Calculated properties

We ran PBEsol on the band of the O-H stretch of weakly hydrogen-bonded OH bonded to B (one mode per cell) at the reacting site before the step B-O-H* + HfCl4 → B-O-HfCl3* + HCl (earlier: BCl3 binds at O-H and loses Cl as HCl, then H2O replaces the grafted group's Cl with OH, releasing HCl (twice)) on Q³ α-cristobalite SiO2(101) surface (4.9 SiOH nm⁻²) (A_cell = 1.6 nm²) (remark: not checked against measurements) and found that its surface-normal component of the infrared intensity per cell is 38 km/mol.
When the reaction In(CH3)3(g) → In(CH3)2* + CH3* (dissociative adsorption; In(CH3)2 goes to the As atom and CH3 to the Ga atom) at two top atoms that face each other across a trough (bare Ga and bare As) on clean GaAs(110) (1.35 nm² cell) is calculated with r2SCAN+rVV10, the bond distance of the new In-As bond in the product state is 2.70 Å and the bond distance of the new C-Ga bond in the product state is 2.02 Å.
When the homogeneous gas reaction in which PtCl2(CO) oxidatively adds HF to afford PtHCl2F(CO) is calculated with ωB97X-D3(BJ) (remark: a species has a lower, rearranged form), the ΔSr(T = 298 K, P = 1 bar) is -139.4 J/(mol K) and the ΔZPVE from reactants to products is 3.9 kJ mol⁻¹.
When the reaction La-O + CH3OH → La-OCH3 + H-O of one molecule with one La-O bond in a-LaAlO3 (single representative site, r(La–O) = 2.33 Å, 7 O on the attacked La, 1 Al + 2 La on the leaving O, angles to the bond 98°/131°) is calculated with rev-vdW-DF2 on r2SCAN+rVV10 geometries (remark: barely checked against measurements; a learned potential made the glass; other bonds change too; probably about 0.2 eV too low, to judge by coupled cluster on molecules; the search is unsure in glasses with a metal; the attacked bond doesn't fully break; a higher saddle may lie on the way), the activation energy Ea from the lowest-energy pre-reaction state at the bond is 0.90 eV.
We ran HSE06 on a near-interface Si dangling bond (three O neighbours) with an extra F, SiO2 on Si(001) model 2 (in the amorphous SiO2, 2.6 Å away from interface 1) (remark: one site in one model; its depth differs with its charge; the site was built around H, so may be tight; a lower structure may be missing; not checked against measurements) and found that its fluorine binding energy referenced to the free atom for a Fermi level at the silicon valence band edge (positive when bound) is 6.96 eV.
We ran r2SCAN on an O atom (bonded to 1 In, 1 Ga and 2 Zn; 3.04 Å from the defect) at an O vacancy (charge 0; the missing O was bonded to 3 In; nearest metals In at 1.8 Å, In at 2.0 Å, In at 2.5 Å, Zn at 3.4 Å and Ga at 3.5 Å) in amorphous mixed oxide of indium, gallium and zinc in the atomic proportions 2:3:1 (remark: not checked against measurements; a learned potential made the glass; with the core hole its sign may differ) and found that its O 1s binding energy shift in the initial-state approximation, relative to the O mean in the pristine film is 0.33 eV and its initial-state O 1s core-level shift (CLS) from the same atom's binding energy in the pristine structure is 0.23 eV.
When the reaction Si2H6* + I* → SiH3SiH2* + HI* on Si-terminated Mo3Si(110) precovered with 5.9 I per nm² (1.35 nm² cell) is calculated with r2SCAN+rVV10//rev-vdW-DF2 (remark: the same calculation in rev-vdW-DF2 missed its lab check on clean surfaces' barriers; the barrier may be too high, as the path starts above the reactants' lowest state; the layer rearranges into a higher form than its reference, and a lower one may exist; it binds differently on the clean surface), the change in transition-state energy from the clean surface, with both energies relative to the gas is 2.76 eV.
When a C atom (bonded to 3 H and N; one of 4 alike) of intact adsorbed W(NtBu)2(NMe2)2 on bare (110)-oriented molybdenum surface (0.65 nm⁻² coverage) is calculated with r2SCAN on r2SCAN+rVV10 geometries (remark: partly dissociated, with a bond stretched by over 18%; at best metastable, as a reacted form is lower), the Bader charge on C in the ground state is 0.32 e, the q_Bader(C) with the core hole (hole charge included) is -0.80 e, the increase in the adsorbate's Bader electron population with the core hole (an overestimate of the charge transfer) is 0.57 and the range of initial-state C 1s core-level shifts among like atoms (max − min) is 0.31 eV.
We ran PBEsol on r2SCAN+rVV10 geometries on perovskite SrZrO3 with 2 Ta for Zr and 1 Sr vacancy in 8 formula units (lowest arrangement found, stress-free, space group P1, pseudocubic axes a ≤ b ≤ c) (remark: not checked against measurements) and found that its a-axis Born effective charge averaged over the Ta atoms is 7.29 e, its bb component of the Born effective charge tensor averaged over Ta sites is 7.19 e, its avg. Ta Born effective charge (BEC, cc component) is 7.26 e, its a-axis Born effective charge averaged over the O atoms is -2.86 e, its bb component of the Born effective charge tensor averaged over O sites is -2.84 e and its avg. O Born effective charge (BEC, cc component) is -2.90 e.
When an ordered monolayer of the carboxylic acid C7HF5O2 (R-COOH → RCOO* + ½ H2, R = pentafluorophenyl) on bare Rh(111) (4.02 molecules per nm², 2 per cell) is calculated with optB88-vdW on rev-vdW-DF2 geometries (remark: not checked against measurements), the monolayer formation energy per molecule from the uncoated substrate and the vapor (negative values favorable) is -1.71 eV.
We ran rev-vdW-DF2 on an ordered monolayer of C6H6O (R-OH → RO* + ½ H2, R = phenyl) on bare (111)-oriented aluminum surface (remark: not checked against measurements; a thicker slab binds a little more weakly; a small difference, which magnifies errors) and found that its ΔE_rxn per additional molecule for a coverage change from 3.63 to 4.15 nm⁻² (exothermic if negative) is -1.5 eV and its ΔE_rxn per additional molecule for a coverage change from 4.15 to 4.84 nm⁻² (exothermic if negative) is -1.8 eV.
When Ti on Al's site next to Zn on Al's site in wurtzite AlN in P63mc (charge -1, spin 1/2, about Cs symmetry, nucleus: Zn with 4 N at 2.00 to 2.05 Å, part of the defect, 2.95 Å from the atom with the most spin) is calculated with PBEsol on HSE06 geometries, the quadrupole coupling constant of ⁶⁷Zn is 10.4 MHz and the ∫(ρ↑ − ρ↓) dV over the atom's Voronoi cell is 0.005 electrons.
We ran HSE06-D3(BJ)//r2SCAN+rVV10 on the reaction Si2H6(g) → SiH3* + SiH3* (dissociative adsorption; SiH3 goes to the In adatom and SiH3 to the In rest atom) at an adatom and the nearest rest atom (bare In and bare In) on clean InN(0001)-2×2 with In adatoms (1.30 nm² cell) (remark: not checked against measurements; its electronic state is in doubt; the surface has already gained unpaired spins) and found that its adsorption energy before reaction, E(adsorbed) − E(separated) is -0.82 eV.
When the gas-phase reaction Mo(CH2CHCH2)4 + N2H4 → Mo(CH2CHCH2)3(NH2NH) + CH3CHCH2 is calculated with r2SCAN-D4//ωB97X-D3(BJ) (remark: the same calculation in ωB97M-V missed its lab check on transition metals' reaction enthalpies), the enthalpy change of the reaction at 298 K is -59.8 kJ mol⁻¹.
We ran r2SCAN on cubic CoSi2 in Fm-3m (fluorite-type, (001)[110] shear at a fixed equitriaxial tension of 2 GPa, other stresses relaxed, stresses and strains counted from the hydrostatic state) (remark: the structure may change to another form before the highest stress; past the first instability in r2SCAN) and found that its d(Co–Si) of the most stretched bond at shear strain γ = 14.9% is 2.381 Å, its d(Co–Si) of the most stretched bond at shear strain γ = 15.8% is 2.387 Å, its d(Co–Si) of the most stretched bond at shear strain γ = 17.5% is 2.403 Å, its d(Co–Si) of the most stretched bond at shear strain γ = 21% is 2.437 Å, its d(Co–Si) of the most stretched bond at shear strain γ = 24.5% is 2.474 Å and its d(Co–Si) of the most stretched bond at shear strain γ = 28% is 2.514 Å.
When (CH3)3CNH2 on Ru(0001) with 0.6 p-cymene nm⁻² preadsorbed (1.59 nm² cell, cymene: p-cymene) is calculated with rev-vdW-DF2, the minimum bond length from adsorbed-species nitrogen to surface ruthenium is 2.24 Å, the longest carbon-carbon bond length in the adsorbate is 1.54 Å and the C–N bond length in the adsorbate is 1.51 Å.
We ran HSE06 on r2SCAN geometries on an O atom (bonded to 2 In and 1 Ga; 2.67 Å from the defect) at interstitial H (charge +1; as a hydroxyl; nearest metals In at 2.5 Å, In at 2.7 Å, Ga at 2.7 Å, In at 2.7 Å and In at 2.9 Å) in amorphous In-Ga mixed oxide with a molar In-to-Ga ratio of 2:1 (remark: such values missed their lab check; a learned potential made the glass) and found that its ¹⁷O quadrupole coupling constant (C_Q) is 5.53 MHz.
We ran r2SCAN on Be on In's site next to P on In's site in zinc-blende InP in F-43m (charge 0, Cs symmetry, local vibrational mode: the 3rd highest of 13 found about its light atoms) (remark: further local modes may be missing) and found that its angle between ⟨111⟩ and the displacement of the defect Be atom is 17 °.
We ran r2SCAN+rVV10 on ZrCl4 on H-precovered Co(0001) at one monolayer, H in fcc hollows (molecularly adsorbed at 1.19 per nm²) (remark: not checked against measurements) and found that its adsorbate binding energy Eb (more negative = stronger binding) is -0.49 eV.
When the ligand transfer O* + Htfac → O-H* + tfac* (tfac = trifluoroacetylacetonate), which hands tfac to a top Ga atom (originally bonded to 3 O) on bare β-Ga2O3(010) (1.37 nm² cell) is calculated with HSE06-D3(BJ)//r2SCAN+rVV10 (remark: not checked against measurements; the surface is metastable, as it has a lower form), the E_ads of the reactant prior to reaction (more negative = stronger binding) is -1.54 eV, the reaction energy from the separated reactants to the product is -3.04 eV and the E_product − E_reactants, with the surface in its lowest-energy form found is -3.57 eV.
We ran HISS on an N vacancy with added H near the interface of Si3N4 on the polar faces of GaN (5.1 Å into the amorphous Si3N4 from interface 1, the Ga face, (0001), of GaN against Si3N4) (remark: one site in one model; shallow levels aren't counted; the passivant doesn't stay bonded at the defect; includes a wider rearrangement of the stack; its rebonding leaves an atom further out short of a bond; its depth differs with its charge) and found that its energetically favoured charge state with EF at the top of the GaN valence band is 2 e and its favored charge state under n-type-limit conditions, EF = EC of GaN is 0.00 e.
When the reaction Ru(CO)5* → Ru(CO)4* + CO* on Al-terminated RuAl(100) precovered with 6.2 CO per nm² (lateral cell area: 1.61 nm²) is calculated with rev-vdW-DF2, the dTS(Ru-C), breaking bond is 2.46 Å, the magnitude of the imaginary vibrational wavenumber at the saddle point, slab kept rigid is 95 cm-1, the net adsorbate charge at the transition state from Bader analysis is -2.08 e and the zero-point energy correction to the forward activation energy is -0.03 eV.
We ran transition-state theory on rev-vdW-DF2//r2SCAN+rVV10 on the reaction O-AlMe(OiPr)* + N2O → O-Al(OMe)(OiPr)* + N2 (oxidant's insertion; following O-H* + AlMe2(OiPr) → O-AlMe(OiPr)* + CH4; the grafted Al is bonded to one O and one OH of the surface) on hydroxylated α-Al2O3(0001), with 15.3 bridging OH per nm² (1.37 nm² cell) (remark: not checked against measurements) and found that its log10 k for the surface reaction of the adsorbed reactant (k in s⁻¹, 300 °C) is 0.4 and its log10 k for the surface reaction of the adsorbed reactant (k in s⁻¹, 400 °C) is 2.0.
When the ligand transfer F* + SiCl2(CH3)2 → Cl* + SiFCl(CH3)2, which hands Cl to a top Al atom (originally bonded to 5 F) on α-AlF3(11-20) surface (A = 1.39 nm² per surface cell) is calculated with RPBE//r2SCAN+rVV10 (remark: not checked against measurements), the E_ads of the reactant prior to reaction (more negative = stronger binding) is 0.06 eV, the overall reaction energy, separated reactants to separated products is -0.03 eV, the ΔE from separated reactants to adsorbed products, prior to desorption is 0.19 eV and the energy of the desorbed gaseous product relative to its adsorbed state is -0.22 eV.
When W-doped Zn2SnO4 (P4122) with 3.12% of the Zn sites substituted (7.7×10²⁰ cm⁻³) (ordered neutral dopants, site CN = 6 (O neighbors), undoped-host lattice (r2SCAN), site sym. 2, w/o SOC) is calculated with LAK on r2SCAN geometries (remark: the same calculation in HSE06 missed its lab check), the theoretical ΔEg (undoped host, same electron density, jellium background) is -0.004 eV, the shift of the absorption edge to higher energy in the dopant-free host with the same number of extra electrons in jellium is 0.940 eV, the electron optical mass in the jellium-doped pure host at equal carrier density is 0.399 m0 and the unscreened free-carrier plasma energy of the undoped crystal with as many electrons and a uniform neutralising background is 1.63 eV.
When Ca on Hf's site next to Zr on Hf's site in monoclinic HfO2 in P21/c (charge -1, spin 1/2, about C1 symmetry, nucleus: Hf with 7 O at 2.03 to 2.34 Å, 2.04 Å from the atom with the most spin) is calculated with r2SCAN on HSE06 geometries (remark: this charge is never the stable one), the ∫(ρ↑ − ρ↓) dV over the atom's Voronoi cell is -0.014 electrons.
When one Li atom adsorbed on 4% biaxially tensile-strained free-standing monolayer h-BN with a single B vacancy is calculated with RPBE on r2SCAN+rVV10 geometries (remark: not checked against measurements; leaving the opening costs more), the trans-sheet penetration energy barrier measured from the as-landed position is 0.99 eV.
We ran RPBE-D3//r2SCAN+rVV10 on MoF6/Si0.5Ge0.5(100) with OH bonded to the dimer Si and H bonded to the dimer Ge, alternating from side to side along the row (coverage 0.82 per nm², reacted: split into MoF5 (on Ge) and F (on Si), 1 Mo-F bond opened) (remark: not checked against measurements; one random arrangement of the alloy; other products may be lower) and found that its reaction energy for chemisorption from the gas, with reaction at the surface (negative = exothermic) is -0.90 eV.
When wurtzite Al0.67Sc0.33N co-doped with 2.08% C and 2.08% O on the anion sublattice (0 GPa, Al32Sc16CN46O quasirandom supercell, single configuration) is calculated with HSE06 on r2SCAN+rVV10 geometries (remark: this method missed its lab check), the theoretical electronic band gap (counting any defect levels) is 3.8 eV.
When the splitting of the Si–Si bond of the SiGe model cluster SiF3-Si(SiH3)(GeH3)2 in water with OH⁻ as the etching species (1 M etchant, 3 more waters treated explicitly, associative channel) is calculated with ωB97M-V/C-PCM//B3LYP-D4 (remark: this method missed its lab check), the ΔG(INT1, adduct) at 25 °C relative to separated reactants is -78.1 kJ mol⁻¹, the Gibbs free energy of TS2 (Si–Si bond cleavage) relative to the separated reactants at 25 °C is -43.9 kJ mol⁻¹, the Gibbs free energy change at 25 °C from the separated reactants to the second intermediate, with the bond broken and a new group bonded to the central atom is -51.8 kJ mol⁻¹, the G_rel of intermediate 3 (bond cleaved, new substituent on the central atom, 25 °C, zero at isolated reactants) is -35.5 kJ mol⁻¹, the relative Gibbs energy of TS4 (hydrogen transfer, 25 °C, separated reactants taken as zero) is -32.0 kJ mol⁻¹ and the Gibbs free energy change from the separated reactants to the product complex at 25 °C is -163.0 kJ mol⁻¹.
We ran RPBE//r2SCAN+rVV10 on the etch step (*Ge)3GeH + H(g) → (*Ge)2GeH2 + *Ge• (H• breaking the Ge-Ge back bond) on Ge(111), with one H on each top Ge atom (1.25 nm² cell) (remark: not checked against measurements) and found that its reaction energy from separated reactants to product is -0.76 eV.
We ran r2SCAN on an In atom (bonded to 5 O; 2.66 Å from the defect) at an O vacancy (charge +2; the missing O was bonded to 1 In and 3 Zn; nearest metals Zn at 1.8 Å, Zn at 2.0 Å, In at 2.7 Å, Zn at 2.7 Å and In at 3.3 Å) in amorphous In-Zn mixed oxide with a molar In-to-Zn ratio of 2:1 (remark: such values missed their lab check, which had only other elements; a learned potential made the glass) and found that its nuclear quadrupole interaction constant C_Q(¹¹⁵In) is -318 MHz and its quadrupolar asymmetry parameter ηQ is 0.24.